Crystal; Symmetry; System; Method; Remark; Result
monoclinic HfO2; P21/c; Y on Hf's site next to interstitial H, net spin 1 μB at charge -1 and 0 μB at charge -2, in a metastable form at charge -2; HISS; "one charge is never the lowest (negative U); a lower electronic state was found; the pair isn't bound at some charges; such values missed their lab check"; "relaxation energy (charge -1, from the geometry of charge -2) 0.90 eV; Huang Rhys factor (charge -1, from the geometry of charge -2) 25; effective phonon energy (charge -1, along the -1/-2 configuration coordinate) 28 meV; relaxation energy (charge -2, from the geometry of charge -1) 0.68 eV; Huang Rhys factor (charge -2, from the geometry of charge -1) 18; effective phonon energy (charge -2, along the -1/-2 configuration coordinate) 28 meV"
α-quartz SiO2; P3221; P on Si's site next to interstitial H, net spin 1 μB at charge -1 and 0 μB at charge -2, in a metastable form at charge -1; HSE; "one charge is never the lowest (negative U); the pair isn't bound at some charges; such values missed their lab check"; "relaxation energy (charge -1, from the geometry of charge -2) 1.55 eV; Huang Rhys factor (charge -1, from the geometry of charge -2) 50; effective phonon energy (charge -1, along the -1/-2 configuration coordinate) 26 meV; relaxation energy (charge -2, from the geometry of charge -1) 1.81 eV; Huang Rhys factor (charge -2, from the geometry of charge -1) 52; effective phonon energy (charge -2, along the -1/-2 configuration coordinate) 30 meV"
4H-SiC; -; B atom occupying a C lattice site complexed with a Si vacancy, hk configuration, Si(h) and C(k) sites, total magnetic moment 0 μ_B for q = +3 and 1 μ_B for q = +2; r²SCAN; "it has rearranged away from the named sites; the spin is unsure; may be a broken-symmetry spin state; one charge is never the lowest (negative U); such values missed their lab check"; "relaxation energy (charge +3, from the geometry of charge +2) 0.30 eV; Huang Rhys factor (charge +3, from the geometry of charge +2) 4.7; effective phonon energy (charge +3, along the +3/+2 configuration coordinate) 54 meV; relaxation energy (charge +2, from the geometry of charge +3) 0.29 eV; Huang Rhys factor (charge +2, from the geometry of charge +3) 4.6; effective phonon energy (charge +2, along the +3/+2 configuration coordinate) 52 meV"
diamond cubic Si; Fd-3m; Ge on Si's site next to Pt on Si's site, net spin 1 μB at charge +1 and 0 μB at charge 0; HSE; "the spin is unsure; the pair isn't bound at some charges; such values missed their lab check"; "relaxation energy (charge +1, from the geometry of charge 0) 0.15 eV; Huang Rhys factor (charge +1, from the geometry of charge 0) 15; effective phonon energy (charge +1, along the +1/0 configuration coordinate) 10 meV; relaxation energy (charge 0, from the geometry of charge +1) 0.18 eV; Huang Rhys factor (charge 0, from the geometry of charge +1) 12; effective phonon energy (charge 0, along the +1/0 configuration coordinate) 16 meV"